We ran VASP (HSE06 single points, Freysoldt) on fourfold vacancy beside La and Sr in HfO2 at Δμ(O) = −1 eV and found that its optical trap depth of the first electron is 2.42 eV.